DFT results

Compound  System  Method  Remark  Result
AlEt3 adsorbed on bare Ru(0001)  non-dissociative adsorption, θ = 0.99 nm⁻²  r2SCAN+rVV10  partly dissociated, with a bond stretched by over 18%  net Bader charge on the adsorbate 0.53 e; work function change on adsorption -1.06 eV
MoF6* on H-precovered Mo(321), 10.8 H nm⁻²  periodic surface cell of 1.11 square nanometres  rev-vdW-DF2  an adsorbed state may be short-lived; a ligand has nearly left the adsorbed molecule  net Bader charge on the adsorbate -1.72 e; work function change on adsorption 0.59 eV; highest harmonic wavenumber of the adsorbate 661 cm-1
atomic H adsorbed on Ir(111) precovered with 2.5 (MeCp) per nm²  1.61 nm² cell  rev-vdW-DF2  -  net Bader charge on the adsorbate -0.13 e; work function change on adsorption 0.04 eV; highest harmonic wavenumber of the adsorbate 2088 cm-1
SiH4 adsorbed on α-quartz SiO2(0001) with 9.7 geminal silanols per nm²  coverage 0.70 per nm², intact  r2SCAN+rVV10  -  net Bader charge on the adsorbate 0.01 e; vacuum level shift on adsorption -0.03 eV
Hf(NEtMe)4 adsorbed on amorphous HfO2 with 6.7 OH per nm²  non-dissociative adsorption, θ = 0.42 nm⁻²  r2SCAN+rVV10  partly dissociated, with a bond stretched by over 18%; one small patch, and a learned potential made the glass; at best metastable, as a reacted form is lower in r2SCAN+rVV10  net Bader charge on the adsorbate 0.01 e; vacuum level shift on adsorption 0.14 eV